1. Ag2Au3Sn2 (space group C2/m): r2SCAN interband contribution to ε$_2$ at 0.5 eV 76, interband contribution to ε$_2$ at 0.75 eV 67, interband contribution to ε$_2$ at 1 eV 47, interband contribution to ε$_2$ at 1.25 eV 37, interband contribution to ε$_2$ at 1.5 eV 32, interband contribution to ε$_2$ at 2 eV 20
2. BaCuMg2S4 (space group Cmcm): r2SCAN interband contribution to ε$_2$ at 3 eV 0.42, interband contribution to ε$_2$ at 5 eV 6.2
3. Ba2In6Ga3 (space group P-62m): r2SCAN interband contribution to ε$_2$ at 3 eV 17, interband contribution to ε$_2$ at 5 eV 3.3
4. Sr$_2$Pt$_3$AgZn$_4$ (space group #115): r2SCAN interband contribution to ε$_2$ at 0.5 eV 66, interband contribution to ε$_2$ at 0.75 eV 43, interband contribution to ε$_2$ at 1 eV 38, interband contribution to ε$_2$ at 1.25 eV 30, interband contribution to ε$_2$ at 1.5 eV 24, interband contribution to ε$_2$ at 2 eV 16
5. Ni$_3$RhAl$_4$ (space group #123): r2SCAN interband contribution to ε$_2$ at 0.5 eV 58, interband contribution to ε$_2$ at 0.75 eV 26, interband contribution to ε$_2$ at 1 eV 18, interband contribution to ε$_2$ at 1.25 eV 18, interband contribution to ε$_2$ at 1.5 eV 9.3, interband contribution to ε$_2$ at 2 eV 7.6
6. Sc$_6$Pt$_5$Ge (space group #10): r2SCAN interband contribution to ε$_2$ at 0.5 eV 103, interband contribution to ε$_2$ at 0.75 eV 49, interband contribution to ε$_2$ at 1 eV 29, interband contribution to ε$_2$ at 1.25 eV 17, interband contribution to ε$_2$ at 1.5 eV 12, interband contribution to ε$_2$ at 2 eV 8.2
7. Zn$_4$Ga (space group #12): r2SCAN interband contribution to ε$_2$ at 3 eV 16, interband contribution to ε$_2$ at 5 eV 2.0
8. CaPdAuBi (space group #216): r2SCAN interband contribution to ε$_2$ at 3 eV 10, interband contribution to ε$_2$ at 5 eV 7.9